Task: estimate the r2SCAN on r2SCAN+rVV10 geometries result for a surface Hf atom (bonded to 6 O, and to F of the adsorbate; 1.0 Å below the adsorbate-free surface's top heavy atom; Hf-O 2.06 to 2.27 Å, Hf-adsorbate F 1.99 Å; one of 2 alike) beside reacted NF3 (split into NO (with O from the slab, on O) and 3 × F (on Hf)) on hydroxylated (001) face of monoclinic-phase HfO2 bearing 7.6 bridging OH groups per square nanometer (coverage 0.95 per nm²) (remark: other products may be lower).
Answer: ground-state QTAIM charge of Hf 2.70 e and q_Bader(Hf) with the core hole (hole charge included) 2.86 e